DFT results

| Formula | Symmetry | Method | Remark | Result |
|---|---|---|---|---|
| Hf3VS2Se6 | #8 | r2SCAN+D3(BJ)-ATM | doubtful: it includes the strain energy of another functional's geometry | formation energy -1.42 eV per atom |
| Mn2CoGe | #216 | r2SCAN+rVV10 | - | density of states within about 0.4 eV of the Fermi level 0.632 states/eV per atom; spin polarisation near the Fermi level -41.08 %; largest spin moment on one atom 3.805 μB |